Calculated properties

optB88-vdW//r2SCAN+rVV10 run on a-MoO3 with 4.1 OH/nm² (Mo native oxide model), reaction [C6H6N]* + MoCl5 → Cl* + [C6H6N]MoCl4 at a full inhibitor layer of aniline (bound by aniline + OH* → C6H6N* + H2O; 2.7 per nm²), surface cell area 1.46 nm² (remark: not checked against measurements; a structure isn't fully relaxed; one patch of a glass that a learned potential made) finished: ΔE_r for non-interacting reactants going to non-interacting products = 0.39 eV
harmonic transition-state theory on r2SCAN+rVV10//rev-vdW-DF2 run on reaction RuCp2* → Ru(Cp)* + (Cp)* on Ru(0001) precovered with 5.0 O per nm², supercell area of 1.59 nm² (remark: the same calculation in rev-vdW-DF2 missed its lab check on clean surfaces' barriers; DFT didn't follow the whole path; may be too fast, as any rise to the separated fragments isn't counted) finished: decadic logarithm of the forward rate coefficient in s⁻¹ at 200 °C = -2.3, decadic logarithm of the forward rate coefficient in s⁻¹ at 300 °C = 0.2, decadic logarithm of the forward rate coefficient in s⁻¹ at 400 °C = 2.0, decadic logarithm of the reactive sticking coefficient at 300 °C in the absence of blocking by the layer = -4.9